At the hybrid DFT (HSE06) level, monoclinic Cd2Si2P3As (space group C2) shows a calculated band-gap energy of 1.93 eV.